Computed values

According to rev-vdW-DF2, the reaction Al(CH3)2F* → Al(CH3)F* + CH3* on Pt(111) (remark: further bonds break past the saddle) has a length of the breaking Al-C bond in the transition state of 2.93 Å, an imaginary frequency of the transition state (magnitude, rigid slab) of 88 cm^-1, a net adsorbate charge at the transition state from Bader analysis of 1.24 e and a ΔE<sub>ZPE</sub>‡ for the forward reaction of -0.01 eV. At the rev-vdW-DF2 level, the reaction Al(CH3CH(CH2)CH3)3I* + Cu* → Al(CH3CH(CH2)CH3)2I* + Cu(CH3CH(CH2)CH3)* on Al/Cu-terminated η2-CuAl(001) (axes b < c < a) (remark: DFT didn't follow the whole path) shows a length of the breaking Al-C bond in the transition state of 2.29 Å, a C–Cu distance in the transition state, forming bond of 3.19 Å, an imaginary frequency of the transition state (magnitude, rigid slab) of 273 cm^-1, a net adsorbate charge at the transition state from Bader analysis of -1.57 e and a ΔE<sub>ZPE</sub>‡ for the forward reaction of -0.02 eV.